Ti₂ZnN (Cmcm) was studied in DFT-r2SCAN, where its elongation of the equilibrium crystal shape equals 1.01, its Wulff shape flatness equals 1.17, its Wulff area fraction of the main facet family equals 38 %, its surface energy weighted by Wulff facet area fractions equals 1.889 J/m^2, its formation energy of a 5-nanometer particle equals -0.979 eV/atom and its degree of sphericity of the equilibrium crystal habit equals 0.90.

ThRh₂Si₂ (I4/mmm) was studied in DFT-r2SCAN, where its elongation of the equilibrium crystal shape equals 1, its Wulff shape flatness equals 1.21, its Wulff area fraction of the main facet family equals 39.9 %, its surface energy weighted by Wulff facet area fractions equals 1.69 J/m^2, its formation energy of a 5-nanometer particle equals -0.912 eV/atom and its degree of sphericity of the equilibrium crystal habit equals 0.95.

Within DFT-r2SCAN, HgHfF₆ (R3̄) is found to have an elongation of the equilibrium crystal shape of 1.08, a Wulff shape flatness of 1, a surface energy weighted by Wulff facet area fractions of 0.29 J/m^2 and a formation energy of a 5-nanometer particle of -3.066 eV/atom.

Cu2Sb-type MnAlGe (P4/nmm) was studied in DFT-r2SCAN, where its elongation of the equilibrium crystal shape equals 1.09, its Wulff shape flatness equals 1, its Wulff area fraction of the main facet family equals 50 %, its surface energy weighted by Wulff facet area fractions equals 1.256 J/m^2, its formation energy of a 5-nanometer particle equals -0.047 eV/atom and its degree of sphericity of the equilibrium crystal habit equals 0.94.

Sc₄Pb₂C (I4/mmm) was studied in DFT-r2SCAN, where its elongation of the equilibrium crystal shape equals 1, its Wulff shape flatness equals 2.057, its Wulff area fraction of the main facet family equals 53 %, its surface energy weighted by Wulff facet area fractions equals 1.00 J/m^2, its formation energy of a 5-nanometer particle equals -0.568 eV/atom and its degree of sphericity of the equilibrium crystal habit equals 0.80.

C49 TiSi₂ (Cmcm) was studied in r2SCAN+rVV10, where its elongation of the equilibrium crystal shape equals 1.04, its Wulff shape flatness equals 1.05, its Wulff area fraction of the main facet family equals 24 %, its surface energy weighted by Wulff facet area fractions equals 1.921 J/m^2, its formation energy of a 5-nanometer particle equals -0.364 eV/atom and its degree of sphericity of the equilibrium crystal habit equals 0.96.

HfTa2C3 (Immm) was studied in DFT-r2SCAN, where its elongation of the equilibrium crystal shape equals 1.01, its Wulff shape flatness equals 1, its surface energy weighted by Wulff facet area fractions equals 1.79 J/m^2, its formation energy of a 5-nanometer particle equals -0.656 eV/atom and its degree of sphericity of the equilibrium crystal habit equals 0.81.

Y₅Si₃N₉ (Cmce) was studied in DFT-r2SCAN, where its elongation of the equilibrium crystal shape equals 1.06, its Wulff shape flatness equals 1.29, its Wulff area fraction of the main facet family equals 22 %, its surface energy weighted by Wulff facet area fractions equals 1.71 J/m^2, its formation energy of a 5-nanometer particle equals -1.463 eV/atom and its degree of sphericity of the equilibrium crystal habit equals 0.95.

TaWN₂ (P6̄m2) was studied in DFT-r2SCAN, where its elongation of the equilibrium crystal shape equals 1.04, its Wulff shape flatness equals 1, its Wulff area fraction of the main facet family equals 40 %, its surface energy weighted by Wulff facet area fractions equals 1.981 J/m^2, its formation energy of a 5-nanometer particle equals -0.556 eV/atom and its degree of sphericity of the equilibrium crystal habit equals 0.94.

Within DFT-r2SCAN, Hf2TlC (P63/mmc) is found to have an elongation of the equilibrium crystal shape of 1.02, a Wulff shape flatness of 1, a Wulff area fraction of the main facet family of 40 %, a surface energy weighted by Wulff facet area fractions of 1.935 J/m^2, a formation energy of a 5-nanometer particle of -0.448 eV/atom and a degree of sphericity of the equilibrium crystal habit of 0.94.

Within DFT-r2SCAN, La₅Bi₃ (P6₃/mcm) is found to have an elongation of the equilibrium crystal shape of 1, a Wulff shape flatness of 1.08, a Wulff area fraction of the main facet family of 40 %, a surface energy weighted by Wulff facet area fractions of 0.745 J/m^2, a formation energy of a 5-nanometer particle of -0.797 eV/atom and a degree of sphericity of the equilibrium crystal habit of 0.95.

Within r2SCAN+rVV10, Lu₃SeS₂ (P3̄m1) is found to have an elongation of the equilibrium crystal shape of 1.01, a Wulff shape flatness of 1, a Wulff area fraction of the main facet family of 93 %, a surface energy weighted by Wulff facet area fractions of 0.784 J/m^2 and a formation energy of a 5-nanometer particle of -1.873 eV/atom.